Simulation summary

| crystal | symmetry | system | theory | remark | surface energy σ [J m-2] | measured |
|---|---|---|---|---|---|---|
| rhombohedral Ga2O3 (gallia) | R-3, no. 148 | (11-20) facet, 5.1 Å film | r²SCAN+D4 | - | 1.54 | - |
| tetragonal YNi2P2 (1 0 0) surface | I4/mmm, no. 139 | 5.7 Å film | GGA-PBE | doubtful: it includes the strain energy of another functional's geometry | 1.61 | - |
| β-Ge3N4 | P63/m | (0001) surface, 4.6 Å film | GGA-PBE | doubtful: it includes the strain energy of another functional's geometry | 2.02 | - |
| monoclinic PtNi2 (0 0 1) surface | P2/m, no. 10 | 18.8 Å film | PET-OMat-S (machine-learned potential) | - | 1.53 | - |
| rhombohedral TaGe2Sb (11-20) surface | R3m, no. 160 | 5.5 Å film | r²SCAN | doubtful: it includes the strain energy of another functional's geometry | 0.75 | - |
| monoclinic RhCo (0 0 1) surface | C2/m, no. 12 | 7.9 Å film | GGA-PBEsol | - | 2.66 | - |
| fluorite-type CoSi2 | Fm-3m | (111) surface, 18.6 Å film | r²SCAN | doubtful: it includes the strain energy of another functional's geometry | 1.65 | - |
| LiRuIn2 | Fm-3m | (110) surface, 4.5 Å film | r²SCAN | doubtful: it includes the strain energy of another functional's geometry | 0.95 | - |
| B1 cadmium(II) oxide (0 0 1) surface | - | 9.4 Å film | GGA-PBEsol | - | 0.68 | CdO (Fm-3m): mean surface energy 0.5 J/m² (rough surface enthalpy from heat of dissolution of powder, heat of solution calorimetry) |
| tetragonal TiVO4 (1 0 0) surface | I-4m2, no. 119 | 7.5 Å film | GGA-PBEsol | - | 0.57 | - |
| MgBe3O4 | Cm | (010) surface, 4.3 Å film | GGA-PBE | - | 0.98 | - |
| monoclinic CdPbO2 (0 1 0) surface | P21/m, no. 11 | 8.0 Å film | GGA-PBEsol | - | 0.45 | - |
| orthorhombic WGeSi (0 0 1) surface | Cmcm, no. 63 | 7.0 Å film | r²SCAN | doubtful: it includes the strain energy of another functional's geometry | 2.03 | - |
| Mo (molybdenum) | - | (1 1 0) facet, 8.9 Å film | PET-OMat-S (machine-learned potential) | - | 2.77 | Mo (bcc, Im-3m): mean surface energy 2.2 J/m² |
| hexagonal YGa2 (11-20) surface | P6/mmm, no. 191 | 12.7 Å film | GGA-PBEsol | doubtful: it includes the strain energy of another functional's geometry | 1.44 | - |
| monoclinic HfMoAs4 (0 1 0) surface | Cm, no. 8 | 8.4 Å film | r²SCAN | doubtful: it includes the strain energy of another functional's geometry | 1.54 | - |
| alpha-titanium (0001) surface | P63/mmc, no. 194 | 11.5 Å film | LDA | - | 2.22 | Ti (P63/mmc): mean surface energy 1.7 J/m² |
| tetragonal RuIn3 (0 0 1) surface | P42/mnm, no. 136 | 3.6 Å film | PET-OMAD-S (machine-learned potential) | - | 1.38 | - |
| InSb (indium(III) antimonide) | - | (1 1 0) facet, 4.6 Å film | GGA-PBEsol | - | 0.38 | - |
| HfVGe | I4/mmm | (001) surface, 14.4 Å film | LDA | doubtful: it includes the strain energy of another functional's geometry | 1.99 | - |
| trigonal MgZn3O4 (11-20) surface | P3m1, no. 156 | 8.1 Å film | GGA-PBEsol | - | 1.14 | - |
| TiNbCN | P4/mmm | (110) surface, 8.7 Å film | PET-OMat-S (machine-learned potential) | - | 1.01 | - |
| HgTe | F-43m | (110) surface, 11.6 Å film | Stillinger-Weber (force field) | - | 0.42 | - |
| theta-aluminium oxide (1 0 0) surface | - | 17.4 Å film | PBE+D4 | doubtful: it includes the strain energy of another functional's geometry | 0.96 | Al2O3 (phase not stated): mean surface energy 0.905 J/m² (face) |
| β-cesium chloride (1 1 0) surface | - | 14.6 Å film | MS2 | doubtful: it includes the strain energy of another functional's geometry | 0.20 | - |
| FeCo5 | P2/m | (001) surface, 6.0 Å film | GGA-PBEsol | - | 2.51 | - |
| orthorhombic WMoSi4 (1 0 0) surface | Cmmm, no. 65 | 6.8 Å film | GGA-PBEsol | doubtful: it includes the strain energy of another functional's geometry | 2.49 | - |
| CoPt2Ni3 | C2/m | (100) surface, 12.8 Å film | GGA-PBE | - | 1.34 | - |
| CrSn2 | P6222 | (0001) surface, 5.0 Å film | PET-OMat-S (machine-learned potential) | - | 0.37 | - |
| tetragonal Zr2Au (1 0 0) surface | I4/mmm, no. 139 | 8.3 Å film | GGA-PBE | - | 1.73 | - |
| rhombohedral Si2CGe (11-20) surface | R3m, no. 160 | 3.6 Å film | PET-OMat-S (machine-learned potential) | - | 0.81 | - |
| LiMgAs | F-43m | (110) surface, 4.4 Å film | PET-OMat-S (machine-learned potential) | - | 0.58 | - |